Si solute at the Σ9 (114)[1-10] STGB in fcc Rh (substituted for Rh, areal solute concentration 3.26 atoms/nm²) was studied in r2SCAN + Landauer transport (remark: this method missed its lab check on pure metals' clean boundaries; may not be converged), where its change in specific resistance relative to the clean grain boundary equals 0.051 fΩ m², its RA product equals 0.460 fΩ m², its mean reflection coefficient for electrons equals 52.2 % and its Landauer conductance per unit area equals 1.133 ×10¹⁵ S/m².
Within r2SCAN, Cd on In's site next to N on P's site in zinc-blende InP (F-43m) (charge -1) is found to have a q_Bader(In) averaged over 3 atoms 2.8 Å from the defect center of 0.97 e, a q_Bader(P) averaged over 3 atoms 3.3 Å from the defect center of -0.82 e, a q_Bader(P) averaged over 5 atoms 4.2 Å from the defect center of -0.83 e, a q_Bader(In) averaged over 5 atoms 4.4 Å from the defect center of 0.81 e and a q_Bader(P) averaged over 3 atoms 5.0 Å from the defect center of -0.84 e.
Within r2SCAN+rVV10, a single Mn adatom on Cu(111) under 3% of biaxial compression is found to have a distance to the closest Cu atom at the transition state for the easiest surface hop of 2.41 Å, a vertical distance above the clean surface's outermost atom at the saddle of the minimum-barrier hop of 1.96 Å, a net atomic charge from Bader analysis at the saddle of the easiest hop of 0.62 e and an absolute value of the Hirshfeld-projected spin moment on the adatom, easiest-hop TS of 4.87 μB.
Se(O) in sapphire (Al2O3) (1×10²⁰ cm⁻³ defects in the +4 charge state, Se displaced on relaxation into an interstitial–vacancy-like pair, without phonon–carrier scattering) was studied in HSE06 (partly with r2SCAN force constants) + T-matrix and Boltzmann transport (remark: the same calculation in r2SCAN missed its lab check on dopants that give free carriers; the defect's scattering is probably a little low), where its average inverse relaxation time for phonon-defect scattering at 2 THz (force-constant change ΔK only) equals 3.2 ns⁻¹, its average inverse relaxation time for phonon-defect scattering at 3 THz (force-constant change ΔK only) equals 18 ns⁻¹, its average inverse relaxation time for phonon-defect scattering at 4 THz (force-constant change ΔK only) equals 75 ns⁻¹, its average inverse relaxation time for phonon-defect scattering at 6 THz (force-constant change ΔK only) equals 390 ns⁻¹, its average inverse relaxation time for phonon-defect scattering at 8 THz (force-constant change ΔK only) equals 370 ns⁻¹ and its average inverse relaxation time for phonon-defect scattering at 12 THz (force-constant change ΔK only) equals 310 ns⁻¹.
N on B's site in h-BN (P63/mmc) (at the measured lattice, charge +1, spin 1/2, about D3h symmetry, nucleus: N with 3 N at 1.38 Å, part of the defect and with the most spin) was studied in HSE06, where its ¹⁴N principal hyperfine coupling constant (smallest in magnitude) equals 6.05 MHz, its ¹⁴N principal hyperfine coupling constant (middle by magnitude) equals 6.05 MHz, its largest-magnitude principal value of the ¹⁴N hyperfine tensor equals 104 MHz and its core-polarization correction to the ¹⁴N Fermi-contact hyperfine coupling equals -33.9 MHz.
The etch step (*Ge)(*Si)(*SiH)GeH + F2(g) → (*Si)(*SiH)GeHF + *GeF (F2 breaking the Ge-Ge back bond) on Si0.5Ge0.5(100)-(2×1), with one H on each dimer atom (at the Ge that starts bonded to H at 1.54, Si at 2.40, Si at 2.46 and Ge at 2.44 Å, whose 2.44 Å bond breaks, 1.22 nm² cell) was studied in RPBE//r2SCAN+rVV10 (remark: not checked against measurements; one random arrangement of the alloy), where its energy change on forming the product from the separated reactants equals -4.68 eV.
Within RPBE + transition-state theory with r2SCAN vibrations, the Si vacancy on the Mo/Si-terminated (103) surface of C11b MoSi2 (bulk-terminated surface) (remark: the same calculation in r2SCAN missed its lab check on pure metals' adatoms; this ideal face wouldn't be stable in equilibrium; may not be converged with the cell's size) is found to have a log10 of the surface diffusion coefficient for mass transport times layer thickness, δD_s in cm³/s, at 100 °C along [010] for the stoichiometric crystal of -39.4, a log10 of the surface diffusion coefficient for mass transport times layer thickness, δD_s in cm³/s, at 300 °C along [010] for the stoichiometric crystal of -29.2 and a log10 of the surface diffusion coefficient for mass transport times layer thickness, δD_s in cm³/s, at 400 °C along [010] for the stoichiometric crystal of -26.4.
The reaction Hf(NMe2)2* + F* + Ga(NMe2)3(g) → Hf(NMe2)3* + GaF(NMe2)2(g) at a top Hf atom (originally bonded to 6 F) on HfF4 (-111) (lateral cell area of 1.78 nm²) was studied in HSE06-D3(BJ)//r2SCAN+rVV10 (remark: not checked against measurements; a state may be metastable), where its ligand uptake energy (negative = exothermic) equals 0.45 eV.
Within r2SCAN on HSE06 geometries, Cr(Zr) in monoclinic O2Zr (charge 0, spin 1, about C1 symmetry, nucleus: O with 3 Zr at 2.06 to 2.15 Å, 2.8 Å from the atom with the most spin) is found to have a ¹⁷O quadrupolar coupling constant C_Q of 1.92 MHz and a Voronoi spin population of the atom of 0.009 electrons.
Within transition-state theory on ωB97M-V//r2SCAN+rVV10, the reaction Ga(C2H5)3(g) → Ga(C2H5)2* + C2H5* (dissociative adsorption; Ga(C2H5)2 goes to the As atom and C2H5 to the Al atom) at two bonded surface atoms (bare Al and bare As) on adsorbate-free AlAs(110) (1.36 nm² slab cell) (remark: r2SCAN+rVV10 missed its lab check on barriers; a lower path may exist) is found to have a log₁₀ of the first-order rate constant for reaction from the adsorbed state, in s⁻¹, at 400 °C of 10.8, a log₁₀ of the first-order rate constant for reaction from the adsorbed state, in s⁻¹, at 550 °C of 11.1 and a log₁₀ of the first-order rate constant for reaction from the adsorbed state, in s⁻¹, at 700 °C of 11.4.
The band of the antisymmetric C-H stretch of CH3 bonded to Si (6 modes per cell) at the reacting site before the step O-SiMe3* + WF6 → O-WF5* + SiMe3F (earlier: SiMe3(NMe2) binds at O-H and loses NMe2 as HNMe2) on hydroxylated α-cristobalite SiO2(101) (single silanols, 4.9 OH/nm²) (lateral cell size 1.6 nm²) was studied in PBEsol (remark: such values missed their lab check in r2SCAN+rVV10), where its intensity-weighted band center in the harmonic approximation equals 3036 1/cm.
Within HISS, C_2O≡Si• near the interface of SiO2 on 3C-SiC(001) (0.8 Å into the 3C-SiC from interface 2) (remark: one site in one model; one charge is only metastable; the same calculation in HSE06 failed its lab check) is found to have a transition level above valence band of 3C-SiC (0/-1) of 3.44 eV.
PhNH2 on bare GaSb(110) (molecular adsorbate, areal density 0.63 nm⁻²) was studied in RPBE-D3//r2SCAN+rVV10 (remark: the same calculation in r2SCAN+rVV10 missed its lab check), where its adsorption energy, defined as E(adsorbate/surface) − E(surface) − E(free adsorbate) equals -0.99 eV.
Within rev-vdW-DF2, SiH3Cl adsorbed on Si-terminated TaSi2(10-12) precovered with 11.8 Si per nm² (1.53 nm² cell) is found to have a total net Bader charge summed over the adsorbate atoms of -0.06 e, an adsorbate-induced work function change of 0.04 eV and a harmonic ν_max of the adsorbate of 2193 1/cm.
Within r2SCAN+rVV10//rev-vdW-DF2, the elementary step ZrHI3* → ZrI3* + H* on D0₂₃-type ZrAl3(110) with Al termination (remark: the same calculation in rev-vdW-DF2 missed its lab check) is found to have a barrier height from the adsorbed reactant to the transition state of 0.60 eV.
C on O's site next to Sc on Hf's site in HfZrO4 (Pc) (polar orthorhombic phase, Hf and Zr in alternate (001) planes, charge +2, spin 1/2, on the O site with 1 Hf and 2 Zr at a mean 2.11 Å, about C1 symmetry, nucleus: Sc with 6 O at 2.04 to 2.17 Å and 1 C at 2.26 Å, part of the defect, 2.26 Å from the atom with the most spin) was studied in HSE06 (remark: not checked against measurements), where its scandium-45 quadrupole coupling constant (QCC) equals 20.6 MHz and its η_EFG equals 0.20.
Within HSE06 on r2SCAN geometries, an O atom (bonded to 3 Ga at 1.88 to 2.07 Å) in amorphous In-Ga mixed oxide with a molar In-to-Ga ratio of 1:5 (non-defective cell, melt-quench realization 3) (remark: such values missed their lab check; a learned potential made the glass) is found to have an oxygen-17 quadrupolar coupling C_Q of 5.58 MHz.
Within transition-state theory with Eckart tunneling on r2SCAN-D4//ωB97X-D3(BJ), the gas-phase abstraction Ru(dmbd)(CO)3 + O → Ru(CH3C(CH2)C(CH2)CH2)(CO)3 + OH (dmbd: 2,3-dimethylbutadiene) (remark: not checked against measurements; in ωB97M-V at 300 °C it's limited by collisions, so only an upper bound; overstated, as the saddle lies below the reactants; the pair may be trapped as a complex) is found to have a log10 k_HPL at 100 °C (k in cm³/molecule/s) of -9.2, a log10 k_HPL at 200 °C (k in cm³/molecule/s) of -9.2, a log10 k_HPL at 300 °C (k in cm³/molecule/s) of -9.2 and a log10 k_HPL at 400 °C (k in cm³/molecule/s) of -9.1.
the activated complex in the gas-phase protolytic reaction between RhF6 and CH3SH that yields Rh(CH3S)F5 and HF (quartet path, step 2 of 2) was studied in ωB97X-D3(BJ), where its total spin population on the atoms of the first reactant equals 1.54.
Within rev-vdW-DF2, the NH3* + F* → NH2* + HF* step on the (101) facet of θ-phase CuAl2 with Al/Cu termination (remark: not checked against measurements) is found to have a reaction energy with each species adsorbed separately of 1.20 eV.
Within r2SCAN ΔSCF on HSE06 geometries, an In atom (bonded to 5 O at 2.05 to 2.21 Å; 1.8 Å from the defect's centre; 1.4 Å into the amorphous InGaZnO4 from the interface) at a Ga vacancy with added H (charge -2; 1.1 Å into the amorphous InGaZnO4 from the interface) in a stack of amorphous InGaZnO4 capped with amorphous SiO2 (model no. 2) (remark: atoms' shifts narrowly missed their lab check; one small model of the interface; includes a wider rearrangement of the stack; atoms move off their sites) is found to have a ΔBE (In 3d, same atom, with defect minus without) of -1.44 eV.
An S atom (in F3S, which has no bond to the surface; bonded to 3 F) of reacted SF6 (split into F3S (with no bond to the surface) and 3 × F (on Ga)) on bare (110) face of GaAs (coverage 0.74 × 10¹⁴ cm⁻²) was studied in PBEsol ΔSCF on r2SCAN+rVV10 geometries (remark: its lab check passed, but had no case like this; other products may be lower; less sure, as electrons probably drifted into a level that the hole pulls down; a charge-transfer final state, so the main line may lie higher; functionals disagree widely), where its S 2p3/2 binding energy (referenced to the vacuum level of the adsorbate-free surface, calibrated to one measured line) equals 174.06 eV.
a 4-atom Mg cluster on the bare ZrN(100) surface (lowest-energy structure found, unreacted with the surface) was studied in PBEsol (remark: the same calculation in r2SCAN+rVV10 missed its lab check), where its E_b/n relative to isolated adatoms (positive = attractive) equals 0.47 eV, its detachment energy of one atom to an isolated adatom equals 0.93 eV, its E_form per atom (vs. bulk metal) equals 0.18 eV, its per-atom atomisation energy of the adsorbed cluster into gas-phase atoms, leaving the clean slab equals 1.54 eV and its E_2 + E_2 − E_N (adsorbed clusters, N the total number of atoms) equals 1.02 eV.
Within r2SCAN, Cl at the Ir(111)/TaN(0001) coincidence interface with N-terminated WC-type TaN (1.02 nm² of interface per solute atom, surface cell ratio 16:13, relative rotation 13.9°, residual TaN strain 2.7% / 2.7%) (remark: this method missed its lab check; an idealized interface, with no sites tried inside the TaN; the fracture surfaces are metastable; the host has moments that may be an artifact) is found to have a Rice-Wang change in cleavage work per impurity atom (negative when embrittling), impurity left on the TaN side of the cleaved interface of -4.30 eV and a solute effect on work of separation, ΔW_sep per unit area, solute on the TaN cleavage surface of -0.67 J/m^2.
Within DD-RSH-CAM, Ru on Al's site in InAl3P4 (P-43m) (an ordered alloy) is found to have a highest thermodynamically stable charge state of 1 e.
Within HSE06, O interstitial near the amorphous HfO2/amorphous In3GaZn2O8 interface (4.3 Å into the amorphous In3GaZn2O8 from interface 2, bonded to 1 In + 2 O at charge +2, bonded to 3 In + 1 Zn at charge -2, Fermi level at the VBM of amorphous In3GaZn2O8, against O2 molecules) (remark: one site in one model; not checked against measurements) is found to have a ΔH_f (q = 0) of 1.16 eV.
Al on Ge's site next to N on O's site in rutile GeO2 (P42/mnm) (charge +1, spin 1/2, about C1 symmetry, nucleus: Ge with 5 O at 1.84 to 1.92 Å and 1 N at 1.94 Å, 1.94 Å from the atom with the most spin) was studied in PBEsol on HSE06 geometries (remark: this charge is never the stable one), where its Voronoi spin population of the atom equals -0.003 electrons.
Within r2SCAN on HSE06 geometries, Co(Ti) in tetragonal O3SrTi (charge +1, spin 1, about C1 symmetry, nucleus: Co with 6 O at 1.75 to 1.99 Å, part of the defect and with the most spin) (remark: a lower, rearranged state exists; some of the distortion may be the host's own) is found to have a Voronoi spin population of the atom of 1.400 electrons.
The reaction Si-N + HCl → Si-Cl + H-N of one molecule with one Si-N bond in Si2N2O glass (scission of a representative 1.72 Å bond, with 4 N around the attacked silicon and 3 Si around the leaving nitrogen, whose other bonds lie 118° and 128° from it) was studied in r2SCAN+rVV10 (remark: a learned potential made the glass), where its calculated gamma-point energy gap of the simulation cell before exposure to the molecule equals 3.21 eV.
Within r2SCAN on r2SCAN+rVV10 geometries, an Al atom (bonded to 3 Cl, and to Co of the surface) of intact adsorbed AlCl3 on bare Co(0001) (coverage 1.19 per nm²) (remark: at best metastable, as a reacted form is lower) is found to have a ground-state Bader charge of Al of 2.26 e, a q_Bader(Al) with the core hole (hole charge included) of 1.73 e and a Bader electrons gained by the adsorbate upon core-hole creation (overestimates the charge transfer) of 1.26.
Within optB88-vdW//rev-vdW-DF2, N2H4* dissociation to NH2NH* and H* on the PhEt-covered Mo(321) surface (1.2 PhEt/nm²) (1.67 nm² cell, PhEt: ethylbenzene) (remark: the same calculation in rev-vdW-DF2 missed its lab check on clean surfaces' barriers) is found to have a barrier height from the adsorbed reactant to the transition state of 0.60 eV and a reverse E_a relative to isolated adsorbed products of 1.80 eV.
An ordered monolayer of the carboxylic acid C8H8O2 (R-COOH → RCOO* + ½ H2, R = benzyl) on bare Al(111) was studied in optB88-vdW on rev-vdW-DF2 geometries (remark: this kind of calculation missed its lab check), where its grafting density giving the lowest per-molecule energy (of 3.63, 4.15 and 4.84) equals 3.63 molecules/nm².